1. Cr2SiO4 (#70): r2SCAN+U average on-site plus induced spin moment μ_s per Cr 4 μB
2. La2Mg3Rh2 (C2/m): r2SCAN formation energy from the elements -0.52 eV per atom
3. Rb5AgO2S (P4/mmm): r2SCAN+rVV10 formation energy from the elements -1.10 eV per atom
4. MgGaAlTe3Se (#1): r2SCAN+rVV10 conduction-band effective mass at 16° from the normal to the (001) plane 0.35 m_0, m_e* (18° from [100]) 0.42 m_0, electron effective mass along a direction 16° from [01−1] 0.47 m_0
5. Y2SnAt2 (#166): r2SCAN+rVV10 ab-plane hole mass 0.48 m_0, c-axis hole effective mass 5.5 m_0
6. SrNiSn2 (#63): r2SCAN (remark: metallic, and in good metals electrons carry most of the heat) K/μ 1.98, compressional wave velocity 4.04 km s⁻¹, transverse wave speed c_T 2.22 km s⁻¹, average sound velocity 2.47 km s⁻¹, Debye temperature 254 K, amorphous limit of the lattice thermal conductivity 0.56 W/m·K
7. K2Li(NH2)3 (#84): r2SCAN electron effective mass m* 0.54 m_0
8. ordered ZrAs0.5P0.5 (#160): r2SCAN orbital-resolved DOS at E_F for Zr 4d (eV⁻¹ per Zr atom) 0.30, orbital-resolved DOS at E_F for As 4s (eV⁻¹ per As atom) 0.002, orbital-resolved DOS at E_F for As 4p (eV⁻¹ per As atom) 0.019, orbital-resolved DOS at E_F for P 3p (eV⁻¹ per P atom) 0.014
9. NbSbO5 (#15): r2SCAN Nb–O nearest-neighbor distance 1.89 angstrom, Sb–O nearest-neighbor distance 1.94 angstrom
10. BaEuPBr (R3m): r2SCAN+rVV10 plasma energy 0.72 eV, RMS Fermi velocity 1.43 ×10⁵ m/s, product of resistivity and mean free path 225 ×10⁻¹⁶ Ω m², ω_p,min 0.65 eV, maximum plasma energy ħω_p 0.74 eV, ρ × λ (best axis) 197 ×10⁻¹⁶ Ω m²
11. Nb5Ru (#65): r2SCAN average volume per atom 17.1 Å3/atom
12. GeF2 (#62): r2SCAN+rVV10 shifted to the HSE06 gap a-axis refractive index at 589 nm 1.78, index of refraction for b-polarized light (589 nm) 1.82, refractive index along the c axis at 589 nm 1.72